TiFePt6 (P4/mmm) by r²SCAN → Fe-site μ_spin magnitude (incl. SOC) 3.62 μ_B
VRbF4 (Cmmm) by r²SCAN+U → elastic modulus c44 1.5 GPa, elastic modulus c55 1.9 GPa, elastic modulus c66 40.5 GPa
Bi2SnAs3 (I4/mmm) by r²SCAN+rVV10 → occupied Bi 6p band centre relative to E_F -3.86 eV, number of electrons in occupied 4s states per As atom 1.7, occupied As 4s band centre relative to E_F -10.66 eV, number of electrons in occupied 4p states per As atom 3.6, occupied As 4p band centre relative to E_F -2.93 eV
Sn7Pt2Ba3 (Cmmm) by r²SCAN → Fermi-level density of states g(E_F) in the presence of SOC 0.52 per eV per atom